DFT results

1. cubic RuV7 (Im-3m, #229): r2SCAN average volume per atom 13.2 Å³/atom
2. tetragonal AuPd5Mg2 (I4/mmm, #139): r2SCAN average volume per atom 15.5 Å³/atom
3. Pd2AgZn2 (P4/mbm): r2SCAN average volume per atom 15.1 Å³/atom
4. orthorhombic AuIr5Y6 (Cmmm, #65): r2SCAN average volume per atom 20.4 Å³/atom
5. orthorhombic InNaFr2Sb2 (Ibam, #72): r²SCAN+rVV10 average volume per atom 39.6 Å³/atom
6. Ac2ReO6 (P21/c): r2SCAN average volume per atom 16.1 Å³/atom
7. cubic Cd3AgRb4F12 (Im-3m, #229): r2SCAN average volume per atom 17.2 Å³/atom
8. monoclinic BaPuP2O8 (C2/m, #12): r²SCAN+U average volume per atom 15.4 Å³/atom